Calculated properties

Calculations on gaseous SiMe3(OPh) (name: trimethyl(phenoxy)silane) with ωB97M-V without VV10//ωB97X-D3(BJ) yield a dipole moment of 1.20 D.
With PBE0-D3(BJ), we obtain for gaseous [Sb(OMe)3]2 a dipole moment of 0.02 D, a HOMO energy of -7.21 eV, a calculated HOMO-LUMO gap of 6.41 eV, a zero-point energy of 661.3 kJ/mol, a standard entropy at 298 K of 674 J/(mol K) and a harmonic wavenumber of the strongest infrared band of 489 cm-1.
Calculations on gaseous TaEtCl4 with PBE0-D3(BJ) yield a dipole moment of 1.70 D, a HOMO energy of -8.38 eV, a calculated HOMO-LUMO gap of 5.21 eV, a zero-point energy of 183.9 kJ/mol, a standard entropy at 298 K of 447 J/(mol K) and a harmonic wavenumber of the strongest infrared band of 365 cm-1.
With ωB97M-V without VV10//ωB97X-D3(BJ), we obtain for gaseous SiEt(OMe)2 (name: ethyldimethoxosilicon) a dipole moment of 1.05 D.
With scalar-relativistic r2SCAN, we obtain for the isolated neutral Sn–Au diatomic system (sign convention: + for a positive Au end, state: lowest found) a dipole moment (0.4 Å apart) of 0.78 D, a dipole moment (0.45 Å apart) of -0.53 D, a dipole moment (0.5 Å apart) of 2.24 D, a dipole moment (0.6 Å apart) of -1.00 D, a dipole moment (0.7 Å apart) of -1.67 D and a dipole moment (0.8 Å apart) of -1.88 D.
With ωB97M-V without VV10//ωB97X-D3(BJ), we obtain for gaseous Ru(C2H4)(CO)4 (name: tetracarbonyl(ethylene)ruthenium) a dipole moment of 0.84 D.
With ωB97M-V without VV10//ωB97X-D3(BJ), we obtain for gaseous Ni(PF3)3 (name: tris(trifluorophosphine)nickel) a dipole moment of 0.07 D.
Calculations on gaseous BMeI2 (name: diiodo(methyl)borane) with ωB97M-V without VV10//ωB97X-D3(BJ) yield a dipole moment of 1.25 D.